Simulation summary

[PET-MAD-S 1.6 (machine-learned potential)] ordered In₀.₄Ga₀.₆P [R3m, no. 160]: elastic stiffness coefficient c44 = 35.78 GPa, Hill-averaged Poisson ratio = 0.262, theoretical Vickers hardness (Hv, empirical model) = 6.158 GPa, speed of sound (longitudinal, polycrystalline) = 5.361 km s⁻¹, polycrystalline transverse sound velocity = 3.044 km s⁻¹, elastic Debye temperature θD = 357.4 K